DFT results

| crystal | space group | case | theory | remark | result |
|---|---|---|---|---|---|
| Al₂CaO₄-II | - | temperature: 300 | Boltzmann equation in r2SCAN | - | average phonon broadening relative to mode frequency at room temperature from the BTE with the r2SCAN functional 2.07 %; r2SCAN BTE coherent share of κ_lat at room temperature 29.81 % |
| Bi₃Ca₉N₂ | P3̄m1, No. 164 | - | r2SCAN, for the best-conducting or the mean polarisation | above a zero of ε1 at 0.92 eV that is too damped to count | energy of the lowest-lying plasmon mode for the most conducting or the mean polarization 12.06 eV |
| MoVO₅ | P4/n, No. 85 | - | Boltzmann equation in r2SCAN+U+rVV10 | without scattering by spins | lattice thermal conductivity along the least conductive direction at room temperature (dispersion-corrected r2SCAN+U) 2.93 W/mK; lattice thermal conductivity anisotropy ratio κ_max/κ_min at room temperature (dispersion-corrected r2SCAN+U) 2.45; average κL at room temperature (r2SCAN+U+vdW) 5.75 W/mK |
| BiLaBa₂O₆ | C2/m, No. 12 | - | DFT-r2SCAN | - | modulus of rigidity (G) 43 GPa; Young's modulus of elasticity 115 GPa |
| CdI2-type GeI₂ | P3̄m1, No. 164 | - | r2SCAN+rVV10 | - | compression modulus 18 GPa |
| Sc3In2Te6 | C2/m | - | r2SCAN+rVV10 | - | spin polarization of the current (negative for minority spin) 0.00 %; √⟨v_F²⟩ 4.17 10⁵ m/s; minimum plasma energy ħω_p over all directions 1.84 eV; resistivity–mean free path product 50.6 10⁻¹⁶ Ω m²; product of bulk resistivity and mean free path along the most favourable axis 41.6 10⁻¹⁶ Ω m²; resistivity times electron mean free path along the axis where the product is largest 61.3 10⁻¹⁶ Ω m² |
| GeSb₂S₄ | R3m, No. 160 | - | DFT-r2SCAN | - | electronic dielectric permittivity εel (r2SCAN meta-GGA) 19.23 |
| ZrY₂O₅(211̄) surface | P2₁/c, No. 14 | - | DFT-r2SCAN | - | E_surf 1.00 J m-2 |
| SbSiTe₃ | R3̄, No. 148 | carriers: electrons, per-atom: 0.05 | DFT-r2SCAN | - | SC transition temperature (r2SCAN, electron-doped, 0.05 e⁻/atom) 9.8 K; anisotropic Tc at a doping of 0.05 electrons per atom (r2SCAN) 10.1 K; λ (r2SCAN, electron doping of 0.05 e/atom) 1.58; Allen-Dynes logarithmic average frequency ωln for n-type doping of 0.05 carriers per atom, calculated with r2SCAN 6.1 meV |
| TaAuMg₂O₆(120) surface | P2₁/m, No. 11 | - | DFT-r2SCAN | perhaps lowered by a distortion | E_surf 1.11 J m-2 |
| B2 AlPt | - | - | DFT-r2SCAN | - | magnetic moment per atom 0.00 μB/atom |
| antiperovskite InNd₃C | - | - | PBEsol, harmonic | - | lowest Γ-point optical phonon frequency (PBEsol, negative if imaginary) 39 cm-1; ω_max(Γ) (PBEsol, no NAC) 155 cm-1; lowest cell-doubling zone-boundary phonon frequency from PBEsol (imaginary frequencies given as negative) 24 cm-1; most negative phonon frequency (PBEsol, 0 if no imaginary modes) 0 cm-1; ω_max (PBEsol phonons) 448 cm-1; centroid of the PBEsol phonon density of states 144 cm-1 |
| ScGe | Cmcm, No. 63 | - | anisotropic Eliashberg theory in r2SCAN | - | anisotropic Eliashberg Tc (r2SCAN, with any spin-orbit correction) 0.0 K |
| Bi₄SeS₂ | R3̄m, No. 166 | - | r2SCAN+rVV10 | - | magnetic moment per atom 0.00 μB/atom |
| MgAg₂SiS₄(101) surface | Pc, No. 7 | - | r2SCAN+rVV10 | - | E_surf 0.60 J m-2 |
| CrGeO₄ | I4₁md, No. 109 | - | DFT-HSE06 | - | theoretical E_gap 1.11 eV |
| Tl₅HgTe₂(101) surface | I4/mcm, No. 140 | - | DFT-r2SCAN | perhaps lowered by a distortion | E_surf 0.20 J m-2 |
| CuIn2AsTe2 | I-4m2 | - | DFT-HSE06 | - | theoretical E_gap 0.63 eV |
| inverse trirutile WCr₂O₆ | - | temperature: 300, grain: 50, mass of: W, mass: 52.0 | Boltzmann equation in r2SCAN+U, with W's mass set to 52 | - | mean relative phonon linewidth at room temperature (BTE, r2SCAN+U, one element's mass changed) 0.86 %; off-diagonal fraction of the phonon thermal conductivity at room temperature in an r2SCAN+U BTE calculation with the mass of one atomic species changed 1.38 %; four-phonon scattering fraction for heat-carrying phonons at room temperature (BTE, r2SCAN+U, one element's mass changed) 2.6 %; phonon MFP at 50% κL accumulation at room temperature from the r2SCAN+U BTE with the atomic mass of one element modified 82.4 nm |
| C15 Mg₂La(111) surface | Fd3̄m, No. 227 | - | DFT-r2SCAN | - | E_surf 0.90 J m-2 |
| AgCuZnGeTe4 | I-4 | - | DFT-HSE06 | - | formation enthalpy -0.28 eV atom⁻¹ |
| PbSb2O6-type CaSb2O6 | P-31m | - | Boltzmann equation in r2SCAN | - | r2SCAN BTE coherent share of κ_lat at room temperature 1.65 %; r2SCAN anisotropy ratio (max/min) of the lattice thermal conductivity κL at room temperature 2.72; κ_lat along the lowest-conductivity axis (T = 300 K, r²SCAN) 6.12 W/mK; mean relative phonon linewidth at room temperature (r2SCAN) 0.9 %; r2SCAN BTE lattice thermal conductivity at room temperature, averaged over x, y and z 13.15 W/mK |
| MgLa₂O₄ | Cmce, No. 64 | start: r²SCAN, carriers: holes | G0W0@r2SCAN, with spin-orbit coupling where it matters, at 300 K | - | valence-band density of states mass from G₀W₀ 3.94 m₀ |
| Ca2FeAlPO3 | P4/nmm | - | PBEsol+U, on the structure from r2SCAN+U, of the electrons alone, at long wavelengths | - | birefringence Δn 1.203; refractive index 3.145 |
| SnP₂S₆ | R3, No. 146 | - | r2SCAN+rVV10 | - | theoretical density 3.04 g/cm³; formation energy ΔEcp relative to the most competing phases -48 meV atom⁻¹; cohesion energy 3.60 eV atom⁻¹ |
| TaZr₄C₄ | I4/m, No. 87 | - | isotropic Eliashberg theory in PBEsol | - | isotropic Eliashberg Tc 3.0 K |
| L12 Ag₃Mg | - | - | DFT-r2SCAN | - | ρ(300 K) 3.0 micro-ohm cm |
| kesterite SnZnAg₂Te₄ | - | - | DFT-r2SCAN | - | theoretical density 5.87 g/cm³; formation energy ΔEcp relative to the most competing phases -11 meV atom⁻¹; cohesion energy 2.71 eV atom⁻¹ |
| Ti₂Zn₃O₇ | Cmc2₁, No. 36 | - | Boltzmann equation in r2SCAN | - | r2SCAN BTE coherent share of κ_lat at room temperature 32.48 %; r2SCAN anisotropy ratio (max/min) of the lattice thermal conductivity κL at room temperature 1.13; κ_lat along the lowest-conductivity axis (T = 300 K, r²SCAN) 2.73 W/mK; mean relative phonon linewidth at room temperature (r2SCAN) 4.8 %; r2SCAN BTE lattice thermal conductivity at room temperature, averaged over x, y and z 2.93 W/mK |
| Sn₂MgSb₂ | Cmc2₁, No. 36 | - | r2SCAN+rVV10 | - | redness minus yellowness (a* − b*) 0.9 |
| B2AsP | I-42d | - | Boltzmann equation in r2SCAN+rVV10 | - | r2SCAN BTE coherent share of κ_lat at room temperature 0.09 %; lattice thermal conductivity anisotropy ratio κ_max/κ_min at room temperature (BTE, r2SCAN) 1.00; 300 K lattice thermal conductivity (LTC) in the lowest-κ direction from r2SCAN Boltzmann transport calculations 268.03 W/mK; average phonon broadening relative to mode frequency at room temperature from the BTE with the r2SCAN functional 0.11 %; r2SCAN BTE lattice thermal conductivity at room temperature, averaged over x, y and z 268.68 W/mK |
| In₅Li₂(210) surface | P4/mbm, No. 127 | - | DFT-r2SCAN | - | E_surf 0.50 J m-2 |